DFT results

- Ti2AlC MAX phase, element: Al: r2SCAN, harmonic lowest optical phonon at Γ (negative if imaginary) by r2SCAN 99 cm⁻¹, highest phonon at Γ without the LO shift by r2SCAN 651 cm⁻¹, lowest phonon among the waves that double the cell (negative if imaginary) by r2SCAN 63 cm⁻¹, most imaginary phonon (negative, or 0 if there is none) by r2SCAN 0 cm⁻¹, top of the phonon spectrum by r2SCAN 687 cm⁻¹, mean phonon frequency by r2SCAN 353 cm⁻¹
- NaBi(CO3)2 (space group Pmc21): HSE06 with spin-orbit coupling band gap with spin-orbit coupling in HSE06 4.43 eV, spin splitting at the valence edge in HSE06 1 meV, linear coefficient of the valence edge's spin splitting in HSE06 0.08 eV Å, share of Rashba's pattern in the valence edge's spins in HSE06 58 %, share of the valence edge's spins on one axis in HSE06 99 %, overall share of the valence edge's spins on one axis in HSE06 99 %
- Be2 P2 Se1 Si1 (space group I-4m2, no. 119), carriers: holes, per-atom: 0.1: r²SCAN superconducting temperature with 0.1 holes per atom in r2SCAN 11.4 K, superconducting temperature by anisotropic theory with 0.1 holes per atom in r2SCAN 12.2 K, electron-phonon coupling λ with 0.1 holes per atom in r2SCAN 0.74
- Ir1 Lu6 O12 (space group R-3, no. 148): r²SCAN computed band gap 0.87 eV
- As1 Br2 Hf4 N4 (space group R-3m, no. 166): r2SCAN+rVV10 bulk modulus 79 GPa
- Cs2BiSb (space group P21): r2SCAN+rVV10 net moment 0.00 μB per atom
- Ga1 S2 (space group R3m, no. 160): rev-vdW-DF2 (remark: the magnetic order is undecided) net moment 0.13 μB per atom
- As2 Be2 Li4 S1 (space group P-3m1, no. 164): HSE06+D3 computed least direct gap 3.31 eV, computed band gap with spin-orbit coupling 1.47 eV, density 3.04 g/cm³, energy above competing phases 44 meV/atom
- Ge3 Se2 Te1 (space group C2/m, no. 12): r2SCAN+rVV10 density 5.46 g/cm³, energy above competing phases 9 meV/atom, cohesive energy 3.52 eV/atom, states at Fermi level 0.03 per eV per atom
- K3 Mg2 Na1 O8 Si2 (space group Pca21, no. 29): r2SCAN+rVV10 net moment 0.00 μB per atom
- BaPdF4 (space group I4/mcm): an NMR calculation (GIPAW in r2SCAN-L, calibrated on measured shifts) mean shift of ¹⁹F -353 ppm
- Mo1 O3 (space group I23, no. 197): HSE computed band gap 2.79 eV [experimental value: Mo1 O3 (orthorhombic layer structure, Pbnm, Pnma): band gap = 3.05 eV (298 K)]
- Rh2 Sb1 (space group Pnma, no. 62): r²SCAN density 11.26 g/cm³, energy above competing phases 6 meV/atom, cohesive energy 4.82 eV/atom, states at Fermi level 0.61 per eV per atom
- Cd2PI (space group P212121): r²SCAN energy of formation -0.39 eV per atom
- Al1 Ni2 Pr1 Si2 (space group Cmmm, no. 65): r²SCAN phonon-limited resistivity at 300 K along the best direction in r2SCAN 16.03 μΩ cm, ratio of the highest to the lowest resistivity by direction in r2SCAN 1.33, phonon-limited resistivity at 77 K by Ziman's formula in r2SCAN 2.62 μΩ cm, rise of the phonon-limited resistivity with temperature at 300 K in r2SCAN 0.374 % per K, Drude lifetime of the electrons at 300 K in r2SCAN 12.9 fs, plasma energy in r2SCAN 4.49 eV
- wurtzite GaN: HSE computed least direct gap 3.20 eV [experimental value: band gap = 3.5 eV (bulk)]
- Cu1 Ti1 V2 (space group P4/nmm, no. 129): r²SCAN shear modulus 48 GPa, Young's modulus 128 GPa
- C4H4BBr (space group P21212, no. 18): r2SCAN+D4 net moment 0.00 μB per atom
- AlMoO3 (space group P63/mmc): r2SCAN+U largest atomic moment 1.79 μB, magnetisation 0.00 T, lead of parallel spins over the best other order -81 meV per magnetic atom
- ScC2O4N2H4F (space group P4/n): HSE computed band gap 6.19 eV
- Mg3B4O (space group R-3m): linear response in PBEsol electron-phonon coupling λ 0.59
- YGaH (space group Cmcm): vdW-DF-cx energy of formation -0.73 eV per atom
- LiBa3Nb2O5(BO3)2F (space group Amm2): r²SCAN density 5.01 g/cm³, energy above competing phases 30 meV/atom, cohesive energy 6.32 eV/atom
- Ca6 Li2 O11 Sc4 (space group R-3m, no. 166): r2SCAN, for the best-conducting or the mean polarisation energy of the lowest plasmon for the best-conducting or the mean polarisation 1.98 eV
- Ba1 O3 Si1 (space group P-1, no. 2): r²SCAN electronic permittivity by r2SCAN 2.82
- In1 Se2 Y1 (space group R-3m, no. 166): r2SCAN+rVV10 bulk modulus 43 GPa
- Sb1 Ti3(3 1 0) (space group Pm-3n, no. 223): r²SCAN surface energy 1.66 J/m²
- Zn2In3GaO8 (space group R-3m), temperature: 300, bands: hse06, carriers: electrons, doping: 19: AMSET (r2SCAN's bands fitted to HSE06's, with spin-orbit coupling) mobility of electrons at 300 K by AMSET 261 cm²/(V s), mobility of electrons at 300 K by AMSET along the second-best axis 270 cm²/(V s), share of polar phonons in the pure crystal's scattering of electrons at 300 K 98 %, rate at which polar phonons scatter electrons in the pure crystal at 300 K 26.4 per ps, mobility with 10¹⁹ electrons per cm³ at 300 K by AMSET 173 cm²/(V s), conductivity with 10¹⁹ electrons per cm³ at 300 K by AMSET 278 S/cm
- FeRuP8 (space group P-1): r²SCAN bulk modulus 137 GPa
- ZnSnO2 (space group C2/m): r²SCAN net moment 0.00 μB per atom
- LiTl2FeF6 (space group Fm-3m): r²SCAN (remark: the magnetic order is undecided) largest atomic moment 4.03 μB, magnetisation 0.42 T, lead of parallel spins over the best other order -2 meV per magnetic atom
- Bi2 F2 O4 Zr1 (space group Aea2, no. 41): HSE net moment 0.00 μB per atom